At the r2SCAN with a full core hole level, an O atom (neighbours Ga at 1.82 Å (which has 4 O), Ga at 1.86 Å (4 O), Zn at 2.03 Å (4 O)) in amorphous Ga-Zn oxide (Ga:Zn = 5:1) (defect-free, quenched sample 8, 1 eV broadening, energy scale calibrated to ZnO's measured peak) (remark: such values missed their lab check; a learned potential made the glass) shows an oxygen K-edge photoabsorption onset (defined by σ reaching 0.25 Mb) of 532.56 eV, a center of mass of the O K-edge XAS spectrum between 528 and 548 eV of 538.65 eV, a position of the 1st of 4 absorption peaks at the O K edge of 533.9 eV, an E_peak (O K-edge XAS, 2nd of 4 peaks) of 536.3 eV, an energy position of peak 3 of 4 in the O K-edge absorption spectrum of 539.3 eV and an energy of the 4th of 4 peaks in the oxygen K-edge X-ray absorption spectrum of 546.6 eV.
At the r2SCAN with a full core hole level, the mean spectrum of 8 random O atoms in a-InGaZnO4 cooled at a rate of 270 × 10¹² K/s (sample 8, generated by quenching, no defect introduced, smeared by 1 eV, energy axis anchored to the peak position measured for ZnO) (remark: such values missed their lab check; a learned potential made the glass) shows an oxygen K-edge photoabsorption onset (defined by σ reaching 0.25 Mb) of 531.78 eV, a center of mass of the O K-edge XAS spectrum between 528 and 548 eV of 538.34 eV, a position of the 1st of 2 absorption peaks at the O K edge of 533.6 eV and an E_peak (O K-edge XAS, 2nd of 2 peaks) of 537.9 eV.
According to r2SCAN with a full core hole, an O atom (of a hydroxyl; neighbours Ga at 1.87 Å (which has 4 O), In at 2.16 Å (5 O); H at 1.006 Å; 1.01 Å from the defect) at interstitial H (charge +1; as a hydroxyl; nearest metals Ga at 2.5 Å, Zn at 2.6 Å, Ga at 2.7 Å, In at 2.7 Å and In at 2.8 Å) in amorphous InGaZnO_x (In/Ga/Zn molar ratio 1/1/2) (broadening of 1 eV, energy axis shifted so the ZnO peak matches experiment) (remark: such values missed their lab check; a learned potential made the glass; includes a lasting rearrangement of the glass) has an oxygen K-edge photoabsorption onset (defined by σ reaching 0.25 Mb) of 533.24 eV, a center of mass of the O K-edge XAS spectrum between 528 and 548 eV of 539.84 eV, a position of the 1st of 2 absorption peaks at the O K edge of 536.7 eV and an E_peak (O K-edge XAS, 2nd of 2 peaks) of 540.1 eV.
According to r2SCAN with half a core hole, the O atom (of those within 4 Å) whose 1s level changes most at an O vacancy (charge 0) in amorphous InGaZnO_x (In/Ga/Zn molar ratio 3/1/2) (remark: such values missed their lab check; a learned potential made the glass; some sites may ionize in a larger cell; some sites include a lasting rearrangement of the glass) has an onset energy E_onset of the O K absorption edge at 0.25 Mb (average of 24 site values, 1 eV broadening, calibrated against the measured ZnO peak) of 531.38 eV, a min E_onset of the O K edge (24 sites, σ_abs = 0.25 Mb, broadening 1 eV, aligned to exp. ZnO peak) of 530.35 eV, a max E_onset of the O K edge (24 sites, σ_abs = 0.25 Mb, broadening 1 eV, aligned to exp. ZnO peak) of 532.45 eV, a site-to-site variation in the oxygen K-edge onset (1σ, 24 sites) of 0.57 eV, a mean E_onset at the O K edge (5 sites bonded to 3 In + 1 Zn, threshold 0.25 Mb, broadening 1 eV, calibrated to expt. ZnO peak) of 530.91 eV and a 5-site average of the K-shell photoabsorption threshold Eth of O in a coordination environment of 1 In, 1 Ga and 2 Zn (0.25 Mb crossing, 1 eV smearing, calibrated to the experimental ZnO peak position) of 531.53 eV.
According to r2SCAN with a full core hole, an O atom (neighbours Ga at 1.84 Å (which has 4 O), In at 2.20 Å (6 O), In at 2.21 Å (5 O)) in amorphous InGaZnO_x (In/Ga/Zn molar ratio 2/3/1) (sample 6, generated by quenching, no defect introduced, smeared by 1 eV, energy axis anchored to the peak position measured for ZnO) (remark: such values missed their lab check; a learned potential made the glass) has an oxygen K-edge photoabsorption onset (defined by σ reaching 0.25 Mb) of 531.70 eV, a center of mass of the O K-edge XAS spectrum between 528 and 548 eV of 538.15 eV, a position of the 1st of 4 absorption peaks at the O K edge of 533.3 eV, an E_peak (O K-edge XAS, 2nd of 4 peaks) of 536.7 eV, an energy position of peak 3 of 4 in the O K-edge absorption spectrum of 539.8 eV and an energy of the 4th of 4 peaks in the oxygen K-edge X-ray absorption spectrum of 542.8 eV.
According to r2SCAN with half a core hole, an O atom (neighbours Zn at 1.93 Å (which has 4 O), Zn at 1.97 Å (4 O), Zn at 2.01 Å (5 O), Zn at 2.01 Å (4 O)) in amorphous In-Ga-Zn oxide (In:Ga:Zn = 1:1:4) (defect-free, quenched sample 5, 1 eV broadening, energy scale calibrated to ZnO's measured peak) (remark: such values missed their lab check; a learned potential made the glass) has an oxygen K-edge photoabsorption onset (defined by σ reaching 0.25 Mb) of 531.57 eV, a center of mass of the O K-edge XAS spectrum between 528 and 548 eV of 539.26 eV, a position of the 1st of 3 absorption peaks at the O K edge of 533.4 eV, an E_peak (O K-edge XAS, 2nd of 3 peaks) of 536.8 eV and an energy position of peak 3 of 3 in the O K-edge absorption spectrum of 541.7 eV.
At the r2SCAN with a full core hole level, an O atom (neighbours Ga at 1.81 Å (which has 4 O), Zn at 2.00 Å (4 O), In at 2.08 Å (5 O); 2.46 Å from the defect) at an O vacancy (charge +2; the missing O was bonded to 1 In, 1 Ga and 1 Zn; nearest metals In at 2.2 Å, Ga at 2.5 Å, Zn at 2.7 Å, Zn at 2.7 Å and In at 3.5 Å) in amorphous In-Ga-Zn oxide (In:Ga:Zn = 3:2:1) (1 eV broadening, energy scale calibrated to ZnO's measured peak) (remark: such values missed their lab check; a learned potential made the glass) shows an oxygen K-edge photoabsorption onset (defined by σ reaching 0.25 Mb) of 531.56 eV, a center of mass of the O K-edge XAS spectrum between 528 and 548 eV of 538.57 eV, a position of the 1st of 3 absorption peaks at the O K edge of 535.0 eV, an E_peak (O K-edge XAS, 2nd of 3 peaks) of 538.5 eV and an energy position of peak 3 of 3 in the O K-edge absorption spectrum of 545.1 eV.
At the r2SCAN with a full core hole level, an O atom (neighbours Ga at 1.80 Å (which has 4 O), Ga at 1.85 Å (4 O), Ga at 1.93 Å (5 O)) in amorphous In-Ga-Zn oxide (In:Ga:Zn = 1:4:1) (defect-free, quenched sample 7, 1 eV broadening, energy scale calibrated to ZnO's measured peak) (remark: such values missed their lab check; a learned potential made the glass) shows an oxygen K-edge photoabsorption onset (defined by σ reaching 0.25 Mb) of 533.18 eV, a center of mass of the O K-edge XAS spectrum between 528 and 548 eV of 538.87 eV, a position of the 1st of 2 absorption peaks at the O K edge of 535.6 eV and an E_peak (O K-edge XAS, 2nd of 2 peaks) of 543.9 eV.